When GaEt3 adsorbed on Ge(100)-(2×1), with one Cl on each dimer atom (coverage 0.78 per nm², intact) is calculated with r2SCAN+rVV10 (remark: at best metastable, as a reacted form is lower in r2SCAN+rVV10), the total Bader charge summed over the adsorbate atoms, net of nuclear charge is 0.00 e and the VL shift upon adsorption is 0.07 eV. We ran LAK on r2SCAN geometries on an O atom (bonded to 1 In, 1 Ga and 2 Zn at 1.87 to 2.14 Å) (the lower in coupling of 2 such) in amorphous phase of In-Ga-Zn-O with 1:1:4 cation stoichiometry (defect-free, quenched sample 5) (remark: such values missed their lab check; a learned potential made the glass) and found that its ¹⁷O NMR quadrupolar coupling parameter C_Q is -2.49 MHz. We ran RPBE//r2SCAN+rVV10 on the ligand transfer F* + AlCl3 → Cl* + AlFCl2, which hands Cl to a top Ga atom (originally bonded to 3 F and 2 O) on fluorinated β-Ga2O3 (010) surface with an F coverage of 11.6 nm⁻² (1.37 nm² cell) (remark: not checked against measurements; the surface is metastable, as it has a lower form) and found that its E(most strongly bound state found) − E(separated reactants) is -1.54 eV and its ΔE_rxn from the most strongly bound state found to the separated products is 1.11 eV. We ran collision-limit rate theory on PW6B95-D3(BJ)//ωB97X-D3(BJ) on the gas-phase ligand exchange AlF3 + In(CH3)3 → Al(CH3)F2 + In(CH3)2F (remark: not checked against measurements; no saddle was found, and the real rate may be far lower; the pair may be trapped as a complex) and found that its common logarithm of an upper bound on the second-order rate coefficient in cm³ molecule⁻¹ s⁻¹ at 100 °C in the infinite-pressure limit is -14.6, its common logarithm of an upper bound on the second-order rate coefficient in cm³ molecule⁻¹ s⁻¹ at 200 °C in the infinite-pressure limit is -13.4, its common logarithm of an upper bound on the second-order rate coefficient in cm³ molecule⁻¹ s⁻¹ at 300 °C in the infinite-pressure limit is -12.6 and its common logarithm of an upper bound on the second-order rate coefficient in cm³ molecule⁻¹ s⁻¹ at 400 °C in the infinite-pressure limit is -12.0. We ran LAK on r2SCAN geometries on an In atom (with a share of the trapped electrons; neighbours O at 2.12, 2.21, 2.23, 2.34 and 2.41 Å; nearest metal In at 2.78 Å; 2.61 Å from the defect) at interstitial H (charge -1; as a hydroxyl; nearest metals Ga at 2.4 Å, Ga at 2.6 Å, In at 2.6 Å, Ga at 2.7 Å and In at 3.0 Å) in amorphous ternary oxide containing indium and gallium in a mole ratio of 1 to 2 (remark: such values missed their lab check, which had only other elements; a learned potential made the glass; metals trap two of the electrons, and in HSE06 such forms are almost never as stable as charge +1) and found that its nuclear quadrupole interaction constant C_Q(¹¹⁵In) is 288 MHz and its electric field gradient asymmetry parameter is 0.83. We ran ωB97M-V//ωB97X-D3(BJ) on the gas-phase dissociation NbF4(OiPr) → NbF4 + OiPr (remark: not checked against measurements) and found that its BDE(0 K) is 3.95 eV. We ran r2SCAN with half a core hole on an O atom (neighbours Ga at 1.79 Å (which has 4 O), Zn at 1.90 Å (4 O), In at 2.15 Å (6 O)) in a-InGaZnO4 cooled at a rate of 3 × 10¹² K/s (defect-free, quenched sample 5, 1 eV broadening, energy scale calibrated to ZnO's measured peak) (remark: not checked against measurements; a learned potential made the glass) and found that its O K-edge absorption intensity at the top of peak 1 of 2 (as a cross section) is 1.08 Mb and its O K-edge absorption cross section at the 2nd of 2 peaks is 1.28 Mb. When the homogeneous gas reaction SiH3N(CH3)2 + O → SiH3N(CH2)(CH3) + OH (abstraction by O) is calculated with PW6B95-D3(BJ)//ωB97X-D3(BJ) (remark: the same calculation in ωB97M-V missed its lab check on activation energies), the enthalpy of activation at 298 K (triplet pathway, from separated reactants) is -21.2 kJ mol⁻¹. When the band of the O-H stretch of hydrogen-bonded OH bonded to Si (one mode per cell) at the reacting site before the step O-HfCl3* + MeOH → O-HfCl2(OMe)* + HCl (earlier: HfCl4 binds at O-H and loses Cl as HCl) on (101)-oriented alpha-cristobalite SiO2 with 4.9 Q3 Si-OH surface sites per nm² (1.6 nm² cell) is calculated with r2SCAN+rVV10 (remark: such values missed their lab check in r2SCAN+rVV10; rough for a hydrogen-bonded group), the 0→1 transition wavenumber (Morse oscillator estimate) is 3417 1/cm. We ran binary-encounter-Bethe (BEB) theory on Hartree-Fock orbitals with an ωB97M-V threshold on gaseous Zr(OMe)4(SMe2) (name: (dimethyl sulfide)tetramethoxozirconium) (remark: not checked against measurements) and found that its electron-impact total ionization cross section (TICS) at 70 eV is 30.1 Å², its electron-impact total ionization cross section (TICS) at 100 eV is 29.9 Å², its electron-impact total ionization cross section (TICS) at 200 eV is 24.4 Å², its electron-impact total ionization cross section (TICS) at 500 eV is 14.6 Å² and its electron-impact total ionization cross section (TICS) at 1000 eV is 8.92 Å². We ran transition-state theory on r2SCAN+rVV10 on the reaction Sn-O + H2 → Sn-H + H-O of one molecule with one Sn-O bond in amorphous ZnSnO3 (at one 2 Å bond picked as typical, with the attacked Sn bonded to 5 O, and the leaving O to 2 Sn and 1 Zn at angles of 126° and 132° to the bond) (remark: not checked against measurements; a learned potential made the glass; may be several orders of magnitude too high; the search is unsure in glasses with a metal; reducing the cations instead may be far more favourable; the attacked bond doesn't fully break; no tunnelling or back reaction) and found that its lg k at 25 °C (rate constant k in s⁻¹, reactant molecule already beside the bond) is -5.3 and its lg r at 25 °C (reaction frequency r per bond in s⁻¹, gas uptake equilibrated at 1 bar) is -19.1. We ran PBEsol on r2SCAN geometries on a primary knock-on nitrogen atom in disilicon dinitride oxide (sinoite structure, axes c < b < a, bonded to 3 Si, 200-atom cell at 0 K, kicked along [-0.17 1 -0.64], 54° from pointing at a bonded neighbour, on a line that passes 1.4 Å from the Si atom 1.0 Å ahead, one trajectory after a recoil of 17.2 eV) (remark: not checked against measurements) and found that its E_stored (relaxed defect configuration) is 6.69 eV. We ran RPBE on rescaled r2SCAN geometries on the Cl-O pair (Cl on Rh's site and interstitial O) in Rh (Fm-3m) (108-site cell, 3.10 Å separation, no common host neighbours, O with 4 Rh neighbours) (remark: not checked against measurements; the interaction reaches far, so further shells and periodic images may matter) and found that its E_bind (> 0 attractive, < 0 repulsive) is 0.298 eV. When the Li_Ga–O_N center in wurtzite gallium(III) nitride (charge 0, spin 1/2, about Cs symmetry, nucleus: N with 4 Ga at 1.95 to 1.96 Å, 2.99 Å from the atom with the most spin, mean of 2 alike) is calculated with HSE06 hybrid DFT, the ¹⁴N Fermi contact hyperfine constant is 3.96 MHz, the ¹⁴N anisotropic hyperfine constant b (A∥ = a + 2b) is 2.53 MHz, the e²Qq/h (¹⁴N) is 0.23 MHz, the asymmetry parameter η is 0.27, the atomic spin population (Voronoi partitioning) is 0.044 electrons and the PAW-sphere s spin population of the atom is 0.002 electrons. We ran r2SCAN meta-GGA on BP (F-43m) with 3.12% of the P atoms replaced by C (1.3×10²¹ cm⁻³) (periodic array of neutral dopants, at the undoped r2SCAN lattice) (remark: not checked against measurements) and found that its spin-orbit correction to the Fermi level's depth below the valence band maximum of the undoped host with rigid bands at the same hole density is 0.014 eV. When a C atom (bonded to 1 C at 1.47 Å and 3 Si at 1.70 to 1.97 Å; bonded to the added C; 5.5 Å into the 4H-SiC from the interface at the Si face (0001) of 4H-SiC) at interstitial C (charge -2; 6.6 Å into the 4H-SiC from the interface at the Si face (0001) of 4H-SiC) in a stack of SiO2/4H-SiC (polar faces) is calculated with r2SCAN ΔSCF on HSE06 geometries (remark: atoms' shifts narrowly missed their lab check; one small model of the interface), the C 1s binding energy shift with respect to the average in the interior of defect-free 4H-SiC is -2.55 eV.